Simulation summary

| crystal | space group | functional | remark | transverse acoustic velocity v$_T$ in polycrystalline form [km/s] | θ$_D$^el [K] |
|---|---|---|---|---|---|
| MoCo4Rh2Ga | P4/mmm | PBEsol | - | 3.537 | 513.6 |
| orthorhombic Hf$_3$Ag$_2$AuZn$_6$ | Immm | PET-OMat-S (machine-learned potential) | - | 1.772 | 231.9 |
| rhombohedral Ca$_2$Co$_3$Au | R$\bar{3}$m | PBEsol | - | 2.464 | 324.1 |
| triclinic AgInTeSe | P1 | PET-OMAD-S (machine-learned potential) | - | 1.793 | 207.6 |
| orthorhombic Mg$_2$CdZnTe$_2$Se$_2$ | Pmm2 | PET-MAD-S 1.6 (machine-learned potential) | - | 2.001 | 216.5 |
| orthorhombic LuHf$_2$Ir$_3$Co$_3$In$_3$ | Imm2 | PET-OMat-S (machine-learned potential) | not the ground state | 2.075 | 271.2 |
| Cu2ZnSiSSe3 | Cm | PBEsol | - | 2.495 | 307.1 |
| triclinic AlPSSe$_3$ | P1 | PBEsol | - | 1.966 | 223.0 |